First-principles data

[r²SCAN+rVV10 shifted to the HSE06 gap] SiAsCl [#160]: refractive index in the long-wavelength limit = 2.44, high-frequency dielectric constant = 5.97, 589 nm refractive index = 2.61, optical anisotropy Δn in the long-wavelength limit = 0.340, birefringence Δn at 589 nm = 0.465, Abbe's number = 11
[r²SCAN+U shifted to the HSE06 gap] orthorhombic YFeO3 [#62]: refractive index in the long-wavelength limit = 2.17, high-frequency dielectric constant = 4.72, 589 nm refractive index = 2.25, optical anisotropy Δn in the long-wavelength limit = 0.047, birefringence Δn at 589 nm = 0.054, Abbe's number = 19; vs expt.: size of the birefringence 0.034 (single crystal, n_a - n_b, light along c, wavelengths 1100-1800 nm; later compensator data somewhat smaller, polarization rotation spectrum)
[r²SCAN+rVV10 shifted to the HSE06 gap] BaN2Br2 [#164]: refractive index in the long-wavelength limit = 1.65, high-frequency dielectric constant = 2.72, 589 nm refractive index = 1.68, optical anisotropy Δn in the long-wavelength limit = 0.007, birefringence Δn at 589 nm = 0.004, Abbe's number = 34
[r²SCAN+U shifted to the HSE06 gap] Na2V3F8 [#12]: refractive index in the long-wavelength limit = 1.47, high-frequency dielectric constant = 2.15, 589 nm refractive index = 1.48, optical anisotropy Δn in the long-wavelength limit = 0.035, birefringence Δn at 589 nm = 0.039, Abbe's number = 59
[r²SCAN+rVV10 shifted to the HSE06 gap] Fr2PdI2Cl4 [#139]: refractive index in the long-wavelength limit = 2.58, high-frequency dielectric constant = 6.67, optical anisotropy Δn in the long-wavelength limit = 1.342, birefringence Δn at 589 nm = 1.477, optical absorption edge at 1 μm⁻¹ (direct transitions only) = 1.86 eV, computed absorption onset relative to the band gap = 0.26 eV
[r²SCAN shifted to the HSE06 gap] TlIn5S8 [Cm]: refractive index in the long-wavelength limit = 2.60, high-frequency dielectric constant = 6.77, 589 nm refractive index = 2.82, optical anisotropy Δn in the long-wavelength limit = 0.031, birefringence Δn at 589 nm = 0.049, optical absorption edge at 1 μm⁻¹ (direct transitions only) = 2.74 eV
[r²SCAN+rVV10 shifted to the HSE06 gap] Tl4Pm3YS8 [#166]: refractive index in the long-wavelength limit = 2.58, high-frequency dielectric constant = 6.65, 589 nm refractive index = 2.76, optical anisotropy Δn in the long-wavelength limit = 0.050, birefringence Δn at 589 nm = 0.064, optical absorption edge at 1 μm⁻¹ (direct transitions only) = 3.05 eV
[r²SCAN+rVV10 shifted to the HSE06 gap] ordered BaTe0.5Se0.375S0.125 [#166]: refractive index in the long-wavelength limit = 2.27, high-frequency dielectric constant = 5.15, 589 nm refractive index = 2.45, optical anisotropy Δn in the long-wavelength limit = 0.006, birefringence Δn at 589 nm = 0.002, optical absorption edge at 1 μm⁻¹ (direct transitions only) = 2.70 eV